r²SCAN+rVV10 run on orthorhombic Sc3Se4 (space group Cmmm) finished: bulk modulus K = 69 GPa
r2SCAN run on tetragonal Nb5MoGa2 (space group P-4m2) finished: heat of formation = -0.23 eV per atom
r²SCAN+rVV10 run on cubic LiCdGa3As4 (space group P-43m) finished: heat of formation = -0.41 eV per atom
HSE06 run on monoclinic Y4HgMo3O16 (space group P2/c) finished: calculated E_gap = 2.87 eV
r²SCAN+rVV10 run on orthorhombic Be5ZnAs2Se3 (space group Imm2) finished: shear modulus of elasticity = 53 GPa, E-modulus = 131 GPa
r²SCAN+rVV10 run on tetragonal LaTiN2 (space group P4/nmm) finished: ρ_calc = 6.26 g/cm³, energy relative to competing phases = 60 meV/atom, atomization energy per atom = 6.43 eV per atom, N(E_F) = 0.32 per eV per atom
HSE06 run on tetragonal Mg6SeS5 (space group P-4m2) finished: net spin moment = 0.00 μ_B/atom
r²SCAN+rVV10 run on monoclinic K2InGaSn4 (space group P2_1) finished: mean atomic volume = 30.0 Å³/atom
r2SCAN run on tetragonal Li4CuZnSi2 (space group P-4m2) finished: heat of formation = -0.30 eV per atom
r2SCAN run on hexagonal LaSm2Th4N7 (space group P6_3/mmc), (10-19) surface plane finished: surface energy γ = 1.34 J/m^2
r2SCAN run on Na2TaH6 (space group P-62m) finished: mean atomic volume = 9.3 Å³/atom
PBEsol run on NdLu3Ti4O14 (space group R32) finished: heat of formation = -3.36 eV per atom
r2SCAN run on orthorhombic SrLaC4 (space group Imma) finished: ρ_calc = 4.27 g/cm³, atomization energy per atom = 6.24 eV per atom, N(E_F) = 0.19 per eV per atom
r²SCAN+DMFT at 600 K with no U on the anions, paramagnetic, from the conductivity under 0.5 eV run on Sc3Ti4N8 (space group R-3m), double counting: following, bands: r2scan, kelvin: 600, wavelength: 5000 finished: DMFT plasma frequency from the optical conductivity below 0.5 eV = 3.49 eV
r2SCAN run on orthorhombic Ca2Ta2O7 (space group Imma), (100) surface plane finished: surface energy γ = 1.46 J/m^2
HSE06 run on Sn2As3P (space group Pbam) finished: calculated E_gap = 1.07 eV